Simulation summary

DFT (r2SCAN) run on tetragonal tungsten digermanide (space group I4/mmm), +1% equibiaxial strain in (001) finished: calculated bandgap energy = 0.00 eV
B3LYP run on Au2ZnSiSe2Te2 (space group C2) finished: calculated bandgap energy = 2.39 eV
hybrid DFT (HSE06) run on rhombohedral Ta2CoAl3 (space group R-3m), external pressure of 7.5 GPa finished: calculated bandgap energy = 0.00 eV
M06-SX run on hexagonal SiSn (space group P-6m2), -1% equibiaxial strain in (0001) finished: calculated bandgap energy = 0.63 eV